{"compound": "BiSn3", "space_group": "#225", "method": "r2SCAN+rVV10", "plasma frequency [eV]": 10.36, "RMS Fermi velocity [×10⁵ m/s]": 14.4, "ρ·λ [×10⁻¹⁶ Ω m²]": 6.76}
{"compound": "AlMg14Zn", "space_group": "#123", "method": "DFT (r2SCAN)", "imaginary dielectric function ε_2 (interband only) at 3 eV": 2.7, "imaginary dielectric function ε_2 (interband only) at 5 eV": 0.55}
{"compound": "MnMoSc2", "space_group": "#99", "method": "DFT (r2SCAN)", "nearest-neighbour bond length d(Mo–Mn) [angstrom]": 2.57, "nearest-neighbour bond length d(Sc–Mo) [angstrom]": 2.90, "nearest-neighbour bond length d(Sc–Mn) [angstrom]": 2.93}
{"compound": "AsSc3Se2", "space_group": "#12", "method": "DFT (r2SCAN)", "real part of the dielectric function at 633 nm": 2.3, "ε_2 at 633 nm": 2.7}
{"compound": "BiO6Sr2V", "space_group": "#36", "method": "DFT (r2SCAN)", "elastic stiffness C44 [GPa]": 28.9, "elastic stiffness C55 [GPa]": 26.6, "elastic stiffness C66 [GPa]": 12.4}
{"compound": "MgMn2Pt3", "space_group": "#123", "method": "DFT (r2SCAN)", "nearest-neighbour bond length d(Mn–Pt) [angstrom]": 2.70, "nearest-neighbour bond length d(Mg–Pt) [angstrom]": 2.75}
{"compound": "CaNiRhGa2", "space_group": "I-4m2", "method": "DFT (r2SCAN)", "ρλ product along the least favorable axis [×10⁻¹⁶ Ω m²]": 16.1}
{"compound": "B2CaNi3", "space_group": "#181", "method": "DFT (r2SCAN)", "N_3d(E_F) of Ca in states/(eV·Ca atom)": 0.11, "N_3d(E_F) of Ni in states/(eV·Ni atom)": 0.34, "N_2p(E_F) of B in states/(eV·B atom)": 0.22}
{"compound": "CaSc2Au2", "space_group": "P4/mbm", "method": "DFT (r2SCAN)", "real part of the dielectric function at 633 nm": -7.9, "ε_2 at 633 nm": 12}
{"compound": "B6Ta2Ti2V", "space_group": "#65", "method": "DFT (r2SCAN)", "N_3d(E_F) of Ti in states/(eV·Ti atom)": 0.36, "N_5d(E_F) of Ta in states/(eV·Ta atom)": 0.28, "N_3d(E_F) of V in states/(eV·V atom)": 0.57, "N_2p(E_F) of B in states/(eV·B atom)": 0.036}
{"compound": "Li2MnSiO4(CO3)", "space_group": "P21/m", "method": "r2SCAN+U", "splitting between the top valence band and the next same-spin band [eV]": 0.13}
{"compound": "Sc3Sb2Te", "space_group": "P63/mmc", "method": "r2SCAN+rVV10", "unscreened Drude plasma energy [eV]": 2.79, "minimum Drude plasma frequency over polarization directions [eV]": 1.16, "lowest bulk plasmon energy [eV]": 16.07, "α_s (opaque sample) [%]": 59, "VLT (10 nm film) [%]": 35, "width of the hyperbolic region [eV]": 0.13}